According to BLYP, the (010) face of TaTiSi4 (space group Amm2) (7.1 Å slab) has a density of states within about 0.2 eV of the Fermi level of 0.491 states/eV per atom. At the DFT-LDA level, a 2D sheet of Sb3GaSe2S2Te2 (remark: doubtful) shows an electron affinity of 4.93 eV. At the DFT (PBEsol) level, a film, in (0001) orientation, of SnMg3 (thickness ~13 Å, Cd replacing the outermost Mg atoms) shows a mean distance to the nearest neighbour of 3.088 Å, a height between the outermost atoms of 10.37 Å and a distance from a replaced site to the nearest atom of the rest of the film of 3.134 Å. At the r2SCAN meta-GGA level, GeSi3 (space group P3m1) shows a shear modulus (Hill average) of 65.76 GPa, a Young's modulus (Hill average) of 158.9 GPa, an elastic constant C11 of 189.7 GPa, an elastic constant C12 of 48.94 GPa, an elastic constant C13 of 30.98 GPa and an elastic constant C33 of 216.3 GPa. At the DFT (PBE) level, the (010) face of Ni2GeSi (space group P21/m) (6.8 Å slab) shows a density of states within about 0.2 eV of the Fermi level of 0.446 states/eV per atom. According to PET-OMat-S (machine-learned potential), the (10-10) face of wurtzite BP (5.5 Å slab) has a surface energy of 1.48 J/m². At the MACE-MPA-0 (machine-learned potential) level, In3Y5O12 (space group P1) shows a shear modulus (Hill average) of 56.54 GPa, a Young's modulus (Hill average) of 149.6 GPa, a highest zone-centre vibration of the computed cell of 562.9 cm⁻¹, an energy of mixing from In2O3 and Y2O3 in the Pbcn structure of 6.397 meV/atom, a Poisson's ratio (Hill average) of 0.323 and a longitudinal speed of sound in a polycrystal of 6.051 km/s. At the revPBE+D3 level, neutral antisite aluminum on the indium sublattice (AlIn) in AlInMgO4 (space group R3m) (relative to the pure elements, supercell of 28 atoms) (remark: doubtful: it includes the strain energy of another functional's geometry) shows a formation energy of -3.07 eV. At the PET-OMAD-S (machine-learned potential) level, InGaAs2 (space group P3m1) shows a volume of 25.5 Å³ per atom. At the revPBE+D3 level, α-CsCl (space group Pm-3m) shows a calculated band gap of 5.17 eV. In experiments on CsCl (Pm-3m), the band gap is 8.2 eV. According to SevenNet-l3i5 (machine-learned potential), GaAl7Au4 (space group P-43m) has a volume of 18.7 Å³ per atom. At the DFT (PBEsol) level, Cd4ZnMgO6 (space group Cm) shows a calculated band gap of 0.29 eV. At the DFT (PBEsol) level, bismuth substituting for selenium (BiSe) in a sheet of PtSSe (substitution level 1/12) (remark: doubtful) shows a work function of 5.13 eV. According to EAM (force field), MoTa3 (space group Fm-3m) has a volume of 17.3 Å³ per atom. According to HSE06 hybrid DFT, a 2D sheet of PtS2 (space group P-3m1) (2-layer stack) has an ionization potential of 6.07 eV. At the PBE0@PBE level, the (11-20) face of ZnMgSSe (space group P3m1) (10.1 Å slab) shows an electron affinity of 2.99 eV.